Computed values

| Crystal | Case | Functional | Remark | Result |
|---|---|---|---|---|
| the reaction Zn(C2H5)Cl* → ZnCl* + C2H5* on Co(0001) | - | harmonic transition-state theory on optB88-vdW//rev-vdW-DF2 | the same calculation in rev-vdW-DF2 missed its lab check on barriers; only an estimate, as no saddle converged; a reactant or product has no intact minimum | log10 of the backward rate constant in s⁻¹ (300 °C, per site at unit coverages) 6.3 |
| H interstitial in amorphous In-Ga-Zn-O (In:Ga:Zn = 1:3:6) | number of atoms: 154, sample index: 2 | HISS | a learned potential made the glass; not checked against measurements | transition level below conduction band (+1/-1, between each charge's most stable site, counting only the hydride at -1) -0.21 eV; transition level below conduction band (+1/-1, between each charge's most stable site) -0.01 eV |